PET-OMAD-S (machine-learned potential) run on Sc2GaAlN4 [R3m], neutral N vacancy (next to 3 Al and 3 Ga), 32-atom cell, from the pure elements finished: formation enthalpy = 2.56 eV
PBE run on Ga3Al3As5Sb [P1, no. 1], neutral hydrogen interstitial, 24-atom cell, from the pure elements (remark: doubtful) finished: formation enthalpy = 1.54 eV
PET-OMat-S (machine-learned potential) run on TiAlC2 [R-3m], neutral Ti vacancy, 28-atom cell, from the pure elements finished: formation enthalpy = 7.59 eV
PET-MAD-S 1.6 (machine-learned potential) run on fcc platinum, neutral hydrogen interstitial, 27-atom cell, from the pure elements finished: formation enthalpy = 0.54 eV
PBEsol run on Y4InAlN6 [P3m1, no. 156], neutral yttrium vacancy (site 1 of 4), 36-atom cell, from the pure elements finished: formation enthalpy = 9.06 eV
PBEsol run on Nb3Ga2 [P4/mbm], neutral Ga vacancy, 30-atom cell, Ga-rich finished: formation enthalpy = 3.52 eV
PBEsol run on TiNbCo4 [F-43m, no. 216], neutral titanium vacancy, 24-atom cell, from the pure elements finished: formation enthalpy = 2.98 eV
PET-OMat-S (machine-learned potential) run on zinc silicon arsenide [I2_12_12_1, no. 24], neutral zinc vacancy, under -1% of biaxial strain in the (100) plane (on the ordered crystal's own axes), 32-atom cell, from the pure elements finished: formation enthalpy = 1.66 eV
PET-OMAD-S (machine-learned potential) run on CsBaSb4 [Pm], neutral Ba vacancy, 36-atom cell, from the pure elements finished: formation enthalpy = 3.44 eV
optB88-vdW run on NbMoN2 [P3m1, no. 156], neutral molybdenum vacancy (site 2 of 2), 32-atom cell, from the pure elements (remark: doubtful: it includes the strain energy of another functional's geometry) finished: formation enthalpy = 1.01 eV
PBEsol run on In2AlSbAs2 [P3m1, no. 156], neutral aluminum on the antimony site, 24-atom cell, from the pure elements (remark: doubtful) finished: formation enthalpy = 1.05 eV
SevenNet-l3i5 (machine-learned potential) run on lithium chloride [Immm, no. 71], neutral interstitial lithium, under +1.6% of biaxial strain in the (110) plane, 32-atom cell, Cl-rich finished: formation enthalpy = 3.56 eV
LDA run on LiYCu4 [F-43m, no. 216], neutral copper vacancy, 24-atom cell, from the pure elements (remark: doubtful: it includes the strain energy of another functional's geometry) finished: formation enthalpy = 1.51 eV
PBEsol run on tungsten trioxide [P4/nmm, no. 129], neutral oxygen vacancy (next to 1 W), 32-atom cell, O-rich finished: formation enthalpy = 3.87 eV
MACE-MPA-0 (machine-learned potential) run on Cs3RbCl4 [Cmmm, no. 65], neutral rubidium on the cesium site (site 2 of 2), 32-atom cell, from the pure elements finished: formation enthalpy = 0.08 eV
PET-OMAD-S (machine-learned potential) run on Pt7Cu [Fm-3m], neutral Pt vacancy (next to 2 Cu and 10 Pt), 32-atom cell, Pt-rich finished: formation enthalpy = 1.32 eV
PW91 run on zinc indium sulfide, neutral indium vacancy (4-fold site) in a sheet, 28-atom cell, from the pure elements finished: formation enthalpy = 3.29 eV
PBEsol run on K3TaNb2O9 [P4mm, no. 99], neutral potassium vacancy (site 1 of 3), 30-atom cell, from the pure elements finished: formation enthalpy = 4.53 eV
LDA run on RhAl2 [P4/mmm], neutral Rh vacancy, 24-atom cell, Al-rich (remark: doubtful: it includes the strain energy of another functional's geometry) finished: formation enthalpy = 0.95 eV
PBE+D3(BJ) run on Hf3SSe5 [P3m1], neutral S-on-Se antisite (site 3 of 5), 36-atom cell, from the pure elements finished: formation enthalpy = -0.56 eV
AM05 run on YScIn2N4 [R-3m, no. 166], neutral yttrium on the scandium site, 32-atom cell, from the pure elements (remark: doubtful: it includes the strain energy of another functional's geometry) finished: formation enthalpy = 0.00 eV
LDA run on cuprite-type gold(I) oxide, neutral oxygen vacancy, 24-atom cell, Au-rich (remark: doubtful: it includes the strain energy of another functional's geometry) finished: formation enthalpy = 1.19 eV
PBE+D3(BJ) run on Cd2ZnSTe2 [P3m1, no. 156], neutral cadmium on the zinc site, 24-atom cell, from the pure elements (remark: doubtful: it includes the strain energy of another functional's geometry) finished: formation enthalpy = 0.20 eV
LAK run on rock-salt tin telluride [Fm-3m, no. 225], neutral tin vacancy, 32-atom cell, Sn-rich (remark: doubtful: it includes the strain energy of another functional's geometry) finished: formation enthalpy = -0.15 eV